Computed values

r²SCAN+rVV10 run on non-crystalline Nb2O5, reaction Nb-O + H2 → Nb-H + H-O of one molecule with one Nb-O bond, initial state with the molecule next to one representative site: d(Nb–O) = 1.89 Å, ∠Nb–O–Nb = 139°, attacked Nb neighbors 7 O, leaving O neighbors 2 Nb (remark: a learned potential made the glass) finished: q_Bader(attacked Nb) = 2.85 e, Bader charge on the leaving O atom = -1.13 e, Bader charge of the molecule-derived attacking H = 0.00 e, atoms-in-molecules (AIM) net charge of the transferred hydrogen = 0.00 e